Computed values

formula	space group	system	functional	work function [eV]
(010)-oriented dicalcium cuprate surface	Immm, orthorhombic	3.8-Å-thick slab	revPBE	3.5